Calculated properties

- CoAu3 in Pm-3m: PBEsol (remark: not the ground state) bulk modulus 162 GPa
- MgCu2In2S5 in Cc: PET-OMat-S (machine-learned potential) bulk modulus 62 GPa
- Sn3TiSSe7 in Cm: r2SCAN+rVV10 bulk modulus 31 GPa
- Co3AgCu3 in I4mm: PET-OMat-S (machine-learned potential) bulk modulus 148 GPa
- Cu4ZnAl in C2/m: PET-OMAD-S (machine-learned potential) bulk modulus 131 GPa
- V2Fe3Sn3 in Pmmm: SevenNet-0 (machine-learned potential) bulk modulus 126 GPa
- LiIrSi2O6 in R3: HSE06 bulk modulus 232 GPa
- CsRbAgBi in Amm2: HSE06 bulk modulus 13 GPa
- Ta4Ir5As5 in I-4: MACE-MPA-0+D3(BJ) (machine-learned potential) bulk modulus 196 GPa
- Y3CuAg2Sn3 in P-62m: PET-MAD-S 1.6 (machine-learned potential) bulk modulus 77 GPa
- Mg2Hg4SSe5 in P3m1: PET-MAD-S 1.6+D3(BJ) (machine-learned potential) bulk modulus 50 GPa
- InGa3Al2N6 in C222: PET-OMAD-S (machine-learned potential) bulk modulus 176 GPa
- Cd2Hg2STe3 in R3m: Stillinger-Weber (force field) bulk modulus 47 GPa
- Pd2CoNiGe2 in P-4m2: MACE-MPA-0 (machine-learned potential) bulk modulus 155 GPa
- BaIrGe in P4/nmm: PET-MAD-S 1.6 (machine-learned potential) bulk modulus 32 GPa
- PdTl2F6 in P-3m1: r2SCAN bulk modulus 35 GPa